Computed values

PET-OMat-S (machine-learned potential) gives calcite-type GaBO3 (R-3c) a shear modulus (Hill average) of 96.30 GPa, a Young's modulus (Hill average) of 244.6 GPa, an elastic constant C11 of 400.1 GPa, an elastic constant C12 of 141.4 GPa, an elastic constant C13 of 81.60 GPa and an elastic constant C33 of 248.7 GPa.
PET-OMat-S (machine-learned potential) gives monoclinic MoNb2HfN4 (P2/m) a shear modulus (Hill average) of 161.4 GPa and a Young's modulus (Hill average) of 408.5 GPa.
PBEsol gives rhombohedral InAlAsBi (R3m) (remark: doubtful) a shear modulus (Hill average) of 22.63 GPa, a Young's modulus (Hill average) of 58.88 GPa, an elastic constant C11 of 83.04 GPa, an elastic constant C12 of 37.39 GPa, an elastic constant C13 of 27.30 GPa and an elastic constant C33 of 93.34 GPa.
PET-OMat-S (machine-learned potential) gives orthorhombic WZrGe2Si2 (Amm2) a shear modulus (Hill average) of 94.28 GPa, a Young's modulus (Hill average) of 229.8 GPa, a Poisson's ratio (Hill average) of 0.219, a longitudinal speed of sound in a polycrystal of 5.621 km/s, a transverse speed of sound in a polycrystal of 3.373 km/s and an elastic Debye temperature of 441.6 K.
r²SCAN+D3(BJ) gives tetragonal ZrSe2 (zirconium diselenide) (I41/amd) a shear modulus (Hill average) of 33.66 GPa, a Young's modulus (Hill average) of 82.65 GPa, an energy relative to the P21/c structure of 60.92 meV/atom, a Poisson's ratio (Hill average) of 0.228 and a longitudinal speed of sound in a polycrystal of 4.262 km/s.
MACE-MPA-0 (machine-learned potential) predicts that K6BiAs (P4/mmm) has a shear modulus (Hill average) of 5.64 GPa, a Young's modulus (Hill average) of 14.82 GPa, an elastic constant C11 of 24.89 GPa, an elastic constant C12 of 3.31 GPa, an elastic constant C13 of 11.93 GPa and an elastic constant C33 of 14.85 GPa.
Stillinger-Weber (force field) gives trigonal ZnHgCdS3 (P3m1) a shear modulus (Hill average) of 33.75 GPa, a Young's modulus (Hill average) of 88.47 GPa, an elastic constant C11 of 127.9 GPa, an elastic constant C12 of 53.27 GPa, an elastic constant C13 of 51.95 GPa and an elastic constant C33 of 131.0 GPa.
PET-MAD-S 1.6 (machine-learned potential) gives monoclinic In4PAs2Sb (Pm) a shear modulus (Hill average) of 24.48 GPa, a Young's modulus (Hill average) of 63.84 GPa, a Poisson's ratio (Hill average) of 0.304, a Vickers hardness (empirical estimate) of 3.697 GPa, a longitudinal speed of sound in a polycrystal of 4.004 km/s and a transverse speed of sound in a polycrystal of 2.126 km/s.